r2SCAN with spin–orbit coupling + Boltzmann transport with a constant relaxation time gives Ca2 Li2 O10 Ta3 in I4/mmm, tetragonal (DFT-r2SCAN optimised crystal structure) (remark: the same calculation in r2SCAN missed its lab check on Hall coefficients for a constant mean free path; so anisotropic that a polycrystal's value can lie far from the mean; numerically unsure, as it hardly conducts in one direction) an ordinary Hall effect (OHE) coefficient in a weak a-axis magnetic field at 295 K (negative for electrons) of -5.01 ×10⁻¹⁰ m³/C, an ordinary part of the weak-field Hall coefficient at 295 K for H//c (RH < 0 if electron-like) of -14.1 ×10⁻¹⁰ m³/C and an orientationally averaged weak-field ordinary Hall coefficient at 295 K of -8.06 ×10⁻¹⁰ m³/C.
r2SCAN + Boltzmann transport with a constant relaxation time gives Ba1 Cu1 in P63/mmc, hexagonal (DFT-r2SCAN optimised crystal structure) (remark: this method missed its lab check on Hall coefficients for a constant mean free path; without dispersion, so weakly bound layers or chains may lie too far apart; a component's sign depends on the scattering that is assumed) an ordinary Hall effect (OHE) coefficient in a weak a-axis magnetic field at 295 K (negative for electrons) of 0.391 ×10⁻¹⁰ m³/C, an ordinary part of the weak-field Hall coefficient at 295 K for H//c (RH < 0 if electron-like) of -1.49 ×10⁻¹⁰ m³/C and an orientationally averaged weak-field ordinary Hall coefficient at 295 K of -0.235 ×10⁻¹⁰ m³/C.
HSE06 + Boltzmann transport with a constant relaxation time gives CsCl-type LaIn (DFT-r2SCAN optimised crystal structure) (remark: the same calculation in r2SCAN missed its lab check on Hall coefficients for a constant mean free path; the lattice has imaginary phonons at 295 K in one or more functionals; the mean Hall coefficient's sign depends on the scattering that is assumed) an initial slope dρ_H/dB of the ordinary Hall resistivity at 295 K (negative if electron-like) of -12.6 ×10⁻¹⁰ m³/C.
HSE06 + Boltzmann transport with a constant relaxation time predicts that P1 Pd5 Zn1 in P4/mmm, tetragonal (DFT-r2SCAN optimised crystal structure) (remark: the same calculation in r2SCAN missed its lab check on Hall coefficients for a constant mean free path) has an ordinary Hall effect (OHE) coefficient in a weak a-axis magnetic field at 295 K (negative for electrons) of 1.66 ×10⁻¹⁰ m³/C, an ordinary part of the weak-field Hall coefficient at 295 K for H//c (RH < 0 if electron-like) of -2.17 ×10⁻¹⁰ m³/C and an orientationally averaged weak-field ordinary Hall coefficient at 295 K of 0.379 ×10⁻¹⁰ m³/C.
PBEsol + Boltzmann transport with a constant relaxation time predicts that Au2 Si2 Sr1 in I4/mmm, tetragonal (DFT-r2SCAN optimised crystal structure) (remark: the same calculation in r2SCAN missed its lab check on Hall coefficients for a constant mean free path) has an ordinary Hall effect (OHE) coefficient in a weak a-axis magnetic field at 295 K (negative for electrons) of 0.576 ×10⁻¹⁰ m³/C, an ordinary part of the weak-field Hall coefficient at 295 K for H//c (RH < 0 if electron-like) of -0.853 ×10⁻¹⁰ m³/C and an orientationally averaged weak-field ordinary Hall coefficient at 295 K of 0.099 ×10⁻¹⁰ m³/C.
r2SCAN with spin–orbit coupling + Boltzmann transport with a constant mean free path predicts that Ni2TaGa in Fm-3m (r2SCAN structure) (remark: the same calculation in r2SCAN missed its lab check; the lattice has imaginary phonons at 295 K in one or more functionals) has an initial slope dρ_H/dB of the ordinary Hall resistivity at 295 K (negative if electron-like) of 2.86 ×10⁻¹⁰ m³/C.
r2SCAN with spin–orbit coupling + Boltzmann transport with a constant mean free path gives Ba5 Pb3 in I4/mcm, tetragonal (DFT-r2SCAN optimised crystal structure) (remark: the same calculation in r2SCAN missed its lab check; the structure isn't fully relaxed; so anisotropic that a polycrystal's value can lie far from the mean) an ordinary Hall effect (OHE) coefficient in a weak a-axis magnetic field at 295 K (negative for electrons) of -76.3 ×10⁻¹⁰ m³/C, an ordinary part of the weak-field Hall coefficient at 295 K for H//c (RH < 0 if electron-like) of 72.6 ×10⁻¹⁰ m³/C and an orientationally averaged weak-field ordinary Hall coefficient at 295 K of -26.7 ×10⁻¹⁰ m³/C.
PBEsol + Boltzmann transport with a constant relaxation time predicts that Ba2 Ge4 Ir4 Mg1 in Cmcm, orthorhombic (at the r2SCAN equilibrium geometry, lattice constants ordered b < a < c) (remark: the same calculation in r2SCAN missed its lab check on Hall coefficients for a constant mean free path; a component's sign depends on the scattering that is assumed; so anisotropic that a polycrystal's value can lie far from the mean) has an ordinary Hall effect (OHE) coefficient in a weak a-axis magnetic field at 295 K (negative for electrons) of 0.701 ×10⁻¹⁰ m³/C, an ordinary RH (B ∥ b, B → 0, 295 K) of -3.49 ×10⁻¹⁰ m³/C, an ordinary part of the weak-field Hall coefficient at 295 K for H//c (RH < 0 if electron-like) of 10.3 ×10⁻¹⁰ m³/C and an orientationally averaged weak-field ordinary Hall coefficient at 295 K of 2.51 ×10⁻¹⁰ m³/C.
PBEsol + Boltzmann transport with a constant mean free path predicts that Pd16 S7 in I-43m, cubic (DFT-r2SCAN optimised crystal structure) (remark: the same calculation in r2SCAN missed its lab check) has an initial slope dρ_H/dB of the ordinary Hall resistivity at 295 K (negative if electron-like) of 4.96 ×10⁻¹⁰ m³/C.
HSE06 + Boltzmann transport with a constant mean free path gives In1 Lu1 Rh1 in Pnma, orthorhombic (at the r2SCAN equilibrium geometry, lattice constants ordered b < a < c) (remark: the same calculation in r2SCAN missed its lab check; so anisotropic that a polycrystal's value can lie far from the mean) an ordinary Hall effect (OHE) coefficient in a weak a-axis magnetic field at 295 K (negative for electrons) of 4.26 ×10⁻¹⁰ m³/C, an ordinary RH (B ∥ b, B → 0, 295 K) of 3.40 ×10⁻¹⁰ m³/C, an ordinary part of the weak-field Hall coefficient at 295 K for H//c (RH < 0 if electron-like) of 2.38 ×10⁻¹⁰ m³/C and an orientationally averaged weak-field ordinary Hall coefficient at 295 K of 3.35 ×10⁻¹⁰ m³/C.
LAK + Boltzmann transport with a constant mean free path predicts that La3PbC in Pm-3m (r2SCAN structure) (remark: the same calculation in r2SCAN missed its lab check) has an initial slope dρ_H/dB of the ordinary Hall resistivity at 295 K (negative if electron-like) of -8.44 ×10⁻¹⁰ m³/C.
r2SCAN + Boltzmann transport with a constant relaxation time gives Ca1 Cd1 Pt1 in Pnma, orthorhombic (at the r2SCAN equilibrium geometry, lattice constants ordered b < a < c) (remark: this method missed its lab check on Hall coefficients for a constant mean free path) an ordinary Hall effect (OHE) coefficient in a weak a-axis magnetic field at 295 K (negative for electrons) of 0.920 ×10⁻¹⁰ m³/C, an ordinary RH (B ∥ b, B → 0, 295 K) of -1.70 ×10⁻¹⁰ m³/C, an ordinary part of the weak-field Hall coefficient at 295 K for H//c (RH < 0 if electron-like) of -0.269 ×10⁻¹⁰ m³/C and an orientationally averaged weak-field ordinary Hall coefficient at 295 K of -0.350 ×10⁻¹⁰ m³/C.
LAK + Boltzmann transport with a constant relaxation time gives hafnium tritelluride in P21/m, monoclinic (at the r2SCAN equilibrium geometry, lattice constants ordered b < a < c) (remark: the same calculation in r2SCAN missed its lab check on Hall coefficients for a constant mean free path; without dispersion, so weakly bound layers or chains may lie too far apart; so anisotropic that a polycrystal's value can lie far from the mean; numerically unsure, as it hardly conducts in one direction) an orientationally averaged weak-field ordinary Hall coefficient at 295 K of -9.70 ×10⁻¹⁰ m³/C.
r2SCAN + Boltzmann transport with a constant mean free path gives nickel antimony sulfide in P213, cubic (DFT-r2SCAN optimised crystal structure) (remark: this method missed its lab check; the mean Hall coefficient's sign depends on the scattering that is assumed; may not be converged; the bands' parts of the mean Hall coefficient nearly cancel, so unequal scattering could change even its sign) an initial slope dρ_H/dB of the ordinary Hall resistivity at 295 K (negative if electron-like) of 4.86 ×10⁻¹⁰ m³/C.
PBEsol + Boltzmann transport with a constant mean free path gives La3Ga4Cl in I4/mcm (r2SCAN structure) (remark: the same calculation in r2SCAN missed its lab check; the mean Hall coefficient's sign depends on the scattering that is assumed) an ordinary Hall effect (OHE) coefficient in a weak a-axis magnetic field at 295 K (negative for electrons) of -5.26 ×10⁻¹⁰ m³/C, an ordinary part of the weak-field Hall coefficient at 295 K for H//c (RH < 0 if electron-like) of 5.71 ×10⁻¹⁰ m³/C and an orientationally averaged weak-field ordinary Hall coefficient at 295 K of -1.60 ×10⁻¹⁰ m³/C.
r2SCAN + Boltzmann transport with a constant relaxation time gives FeB-type hafnium monosilicide (r2SCAN-relaxed structure, b < c < a) (remark: this method missed its lab check on Hall coefficients for a constant mean free path) an ordinary Hall effect (OHE) coefficient in a weak a-axis magnetic field at 295 K (negative for electrons) of -14.1 ×10⁻¹⁰ m³/C, an ordinary RH (B ∥ b, B → 0, 295 K) of -26.0 ×10⁻¹⁰ m³/C, an ordinary part of the weak-field Hall coefficient at 295 K for H//c (RH < 0 if electron-like) of -10.0 ×10⁻¹⁰ m³/C and an orientationally averaged weak-field ordinary Hall coefficient at 295 K of -16.7 ×10⁻¹⁰ m³/C.